Calculated properties

Within HSE, Hᵢ–Si_Al in α-Al₂O₃ (charge +1, spin 1/2, about C1 symmetry, nucleus: O with 4 Al at 1.86 to 1.99 Å and 1 H at 2.02 Å, 2.02 Å from the atom with the most spin) (remark: this charge is never the stable one) is found to have a ¹⁷O isotropic hyperfine coupling constant of -42.9 MHz, an axial component of the ¹⁷O hyperfine tensor, (A∥ − A_iso)/2 of -10.5 MHz, an oxygen-17 quadrupole coupling constant (QCC) of 2.20 MHz, an asymmetry parameter of the electric-field-gradient (EFG) tensor of 0.55, a spin-up minus spin-down electron count in the atom's Voronoi cell of 0.057 electrons and a local s-channel spin population (PAW-sphere projection) of 0.005 electrons. Within PBEsol on HSE06 geometries, Cu_Ti in rutile (TiO₂) (charge +2, spin 5/2, about C1 symmetry, nucleus: O with 2 Ti at 1.90 Å and 1 Cu at 1.95 Å, 1.95 Å from the atom with the most spin) (remark: a lower, rearranged state exists; not a gapped ground state in this method) is found to have a ¹⁷O isotropic hyperfine coupling constant of -8.60 MHz, an axial component of the ¹⁷O hyperfine tensor, (A∥ − A_iso)/2 of -3.38 MHz, an oxygen-17 quadrupole coupling constant (QCC) of -2.97 MHz and a spin-up minus spin-down electron count in the atom's Voronoi cell of 0.140 electrons. Hᵢ–Si_Hf in monoclinic HfO₂ (charge 0, spin 1/2, about C1 symmetry, nucleus: O with 1 H at 1.00 Å and 3 Hf at 2.16 to 2.23 Å, 2.89 Å from the atom with the most spin) was studied in DD-PBE0 on HSE06 geometries (remark: this charge is never the stable one), where its ¹⁷O isotropic hyperfine coupling constant equals -69.5 MHz, its axial component of the ¹⁷O hyperfine tensor, (A∥ − A_iso)/2 equals -15.4 MHz, its oxygen-17 quadrupole coupling constant (QCC) equals -5.49 MHz and its spin-up minus spin-down electron count in the atom's Voronoi cell equals 0.086 electrons. Within HSE, B_Si–As_Si in quartz (SiO₂) [#154] (charge +1, spin 1/2, about C1 symmetry, nucleus: O with 1 B at 1.49 Å and 1 Si at 1.70 Å, with the most spin) (remark: HSE06, which gave the structure, may spread the hole too far) is found to have a ¹⁷O isotropic hyperfine coupling constant of -47.7 MHz, an axial component of the ¹⁷O hyperfine tensor, (A∥ − A_iso)/2 of -91.1 MHz, an oxygen-17 quadrupole coupling constant (QCC) of 8.92 MHz, an asymmetry parameter of the electric-field-gradient (EFG) tensor of 0.77, a spin-up minus spin-down electron count in the atom's Voronoi cell of 0.560 electrons and a local s-channel spin population (PAW-sphere projection) of 0.010 electrons. Within HSE, V_O–V_O in ordered Hf₀.₅Zr₀.₅O₂ [#7] (polar orthorhombic phase, Hf and Zr in alternate (001) planes, charge +1, spin 1/2, on the O site with 1 Hf and 2 Zr at a mean 2.11 Å and the O site with 2 Hf and 2 Zr at a mean 2.19 Å, about C1 symmetry, nucleus: O with 2 Zr at 2.14 to 2.15 Å and 2 Hf at 2.15 to 2.29 Å, 2.14 Å from the atom with the most spin) is found to have a ¹⁷O isotropic hyperfine coupling constant of -12.3 MHz, an axial component of the ¹⁷O hyperfine tensor, (A∥ − A_iso)/2 of -1.95 MHz, an oxygen-17 quadrupole coupling constant (QCC) of -1.20 MHz, an asymmetry parameter of the electric-field-gradient (EFG) tensor of 0.81, a spin-up minus spin-down electron count in the atom's Voronoi cell of 0.013 electrons and a local s-channel spin population (PAW-sphere projection) of 0.001 electrons. Mg_In–F_O in bixbyite In₂O₃ (charge +1, spin 1/2, on the In site with 6 O at a mean 2.18 Å, about C1 symmetry, nucleus: O with 2 In at 2.19 to 2.29 Å and 1 Mg at 2.22 Å, with the most spin) was studied in r²SCAN on HSE06 geometries (remark: in a test radical the isotropic part was over 25% off the all-electron value), where its ¹⁷O isotropic hyperfine coupling constant equals -82.2 MHz and its axial component of the ¹⁷O hyperfine tensor, (A∥ − A_iso)/2 equals -103 MHz. Hᵢ–V_O in quartz-type GeO₂ (charge 0, spin 1/2, about C1 symmetry, nucleus: O with 2 Ge at 1.74 to 1.79 Å, 4.25 Å from the atom with the most spin) was studied in PBEsol on HSE06 geometries (remark: this charge is never the stable one), where its ¹⁷O isotropic hyperfine coupling constant equals -53.1 MHz, its axial component of the ¹⁷O hyperfine tensor, (A∥ − A_iso)/2 equals -11.4 MHz, its oxygen-17 quadrupole coupling constant (QCC) equals -6.24 MHz and its spin-up minus spin-down electron count in the atom's Voronoi cell equals 0.070 electrons. As on O's site in monoclinic ZrO2 [P21/c] (charge 0, spin 1/2, on the O site with 3 Zr at a mean 2.09 Å, about C1 symmetry, nucleus: O with 3 Zr at 2.08 to 2.23 Å, 2.6 Å from the atom with the most spin) was studied in HSE (remark: this charge is never the stable one), where its ¹⁷O isotropic hyperfine coupling constant equals -17.4 MHz, its axial component of the ¹⁷O hyperfine tensor, (A∥ − A_iso)/2 equals -6.78 MHz, its oxygen-17 quadrupole coupling constant (QCC) equals -1.31 MHz, its asymmetry parameter of the electric-field-gradient (EFG) tensor equals 0.85, its spin-up minus spin-down electron count in the atom's Voronoi cell equals 0.044 electrons and its local s-channel spin population (PAW-sphere projection) equals 0.002 electrons. P on O's site in wurtzite ZnO [P63mc] (charge 0, spin 1/2, about C1 symmetry, nucleus: O with 4 Zn at 1.96 to 1.98 Å, 3.29 Å from the atom with the most spin) was studied in DD-PBE0 on HSE06 geometries, where its ¹⁷O isotropic hyperfine coupling constant equals -9.48 MHz, its axial component of the ¹⁷O hyperfine tensor, (A∥ − A_iso)/2 equals -4.45 MHz, its oxygen-17 quadrupole coupling constant (QCC) equals -0.80 MHz and its spin-up minus spin-down electron count in the atom's Voronoi cell equals 0.026 electrons. Within PBEsol on HSE06 geometries, a vacancy of N in Si2N2O [Cmc21] (charge 0, spin 1/2, about C1 symmetry, nucleus: O with 2 Si at 1.63 to 1.64 Å, 3.88 Å from the atom with the most spin) (remark: a lower, rearranged state exists; the state is in doubt) is found to have a ¹⁷O isotropic hyperfine coupling constant of -28.2 MHz, an axial component of the ¹⁷O hyperfine tensor, (A∥ − A_iso)/2 of -2.21 MHz, an oxygen-17 quadrupole coupling constant (QCC) of -5.28 MHz and a spin-up minus spin-down electron count in the atom's Voronoi cell of 0.016 electrons. V_Sn–V_O in rutile SnO₂ [#136] (charge -1, spin 1/2, about C1 symmetry, nucleus: O with 3 Sn at 2.07 to 2.08 Å, 2.63 Å from the atom with the most spin) was studied in HSE, where its ¹⁷O isotropic hyperfine coupling constant equals -12.3 MHz, its axial component of the ¹⁷O hyperfine tensor, (A∥ − A_iso)/2 equals -11.0 MHz, its oxygen-17 quadrupole coupling constant (QCC) equals 5.85 MHz, its asymmetry parameter of the electric-field-gradient (EFG) tensor equals 0.14, its spin-up minus spin-down electron count in the atom's Voronoi cell equals 0.058 electrons and its local s-channel spin population (PAW-sphere projection) equals 0.002 electrons. Within PBEsol on HSE06 geometries, V_O in hafnon (HfSiO₄) (charge -3, spin 1/2, about Cs symmetry, nucleus: O with 1 Si at 1.62 Å and 2 Hf at 2.16 to 2.17 Å, 3.69 Å from the atom with the most spin, mean of 2 alike) (remark: the state is in doubt) is found to have a ¹⁷O isotropic hyperfine coupling constant of -17.0 MHz, an axial component of the ¹⁷O hyperfine tensor, (A∥ − A_iso)/2 of -2.49 MHz, an oxygen-17 quadrupole coupling constant (QCC) of -2.47 MHz and a spin-up minus spin-down electron count in the atom's Voronoi cell of 0.041 electrons. V_Y in C-type Y₂O₃ (charge 0, spin 1/2, on the Y site with 6 O at a mean 2.28 Å, about C2 symmetry, nucleus: O with 1 O at 1.32 Å and 2 Y at 2.57 to 2.61 Å, with the most spin, mean of 2 alike) was studied in r²SCAN on HSE06 geometries (remark: in a test radical the isotropic part was over 25% off the all-electron value), where its ¹⁷O isotropic hyperfine coupling constant equals -69.0 MHz and its axial component of the ¹⁷O hyperfine tensor, (A∥ − A_iso)/2 equals -81.9 MHz. Ni_Ga in β-Ga₂O₃ [#12] (charge -1, spin 1, on the Ga site with 6 O at a mean 2.00 Å, about Cs symmetry, nucleus: O with 3 Ga at 1.84 to 2.03 Å and 1 Ni at 2.13 Å, 2.13 Å from the atom with the most spin, mean of 2 alike) was studied in DD-PBE0 on HSE06 geometries, where its ¹⁷O isotropic hyperfine coupling constant equals -19.0 MHz, its axial component of the ¹⁷O hyperfine tensor, (A∥ − A_iso)/2 equals -3.89 MHz, its oxygen-17 quadrupole coupling constant (QCC) equals -3.05 MHz and its spin-up minus spin-down electron count in the atom's Voronoi cell equals 0.035 electrons.